Simulation summary

the gas-phase silylation Ni(Me-amd)2 + Si2H6 → Ni(Me-amd)(SiH3) + SiH3N(C(CH3)(NCH3))(CH3), Me-amd: N,N'-dimethylacetamidinate | r2SCAN-D4//ωB97X-D3(BJ) (remark: not checked against measurements) | reaction enthalpy at 298 K: 75.3 kJ/mol
the gas-phase ligand exchange HfF4 + GeH4 → HfHF3 + GeH3F | PBE0-D3(BJ)//ωB97X-D3(BJ) (remark: not checked against measurements) | reaction enthalpy at 298 K: 161.8 kJ/mol
formation of Ni(NH<sub>2</sub>)<sub>2</sub>(CO)<sub>3</sub> from Ni(CO)<sub>3</sub> and N<sub>2</sub>H<sub>4</sub> by gas-phase oxidative addition | CCSD(T)//ωB97X-D3(BJ) (ωB97X-V for some structures) (remark: the same calculation in ωB97M-V missed its lab check on transition metals' reaction enthalpies; a species has a lower, rearranged form; a species is a high-lying triplet, not what would really form) | reaction enthalpy at 298 K: 112.7 kJ/mol
gas-phase formation of SiHI<sub>3</sub> and AlHI<sub>2</sub> from SiH<sub>2</sub>I<sub>2</sub> and AlI<sub>3</sub> via ligand exchange | PBE0-D3(BJ)//ωB97X-D3(BJ) (remark: not checked against measurements) | reaction enthalpy at 298 K: 62.4 kJ/mol
gas-phase reaction BBr₃ + (CH₃)₂NNH₂ → BBr₂NHN(CH₃)₂ + HBr | PW6B95-D3(BJ)//ωB97X-D3(BJ) | reaction enthalpy at 298 K: -70.9 kJ/mol
gas-phase reaction between In(CH<sub>3</sub>)<sub>3</sub> and SiHCl yielding the insertion product In(SiHClCH<sub>3</sub>)(CH<sub>3</sub>)<sub>2</sub> | CCSD(T)//ωB97X-D3(BJ) | reaction enthalpy at 298 K: -231.2 kJ/mol
the gas-phase protolysis WHBr4 + H2 → WH2Br3 + HBr | CCSD(T)//ωB97X-D3(BJ) (remark: the same calculation in ωB97M-V missed its lab check on transition metals' reaction enthalpies; strong spin-orbit coupling is left out) | reaction enthalpy at 298 K: 67.8 kJ/mol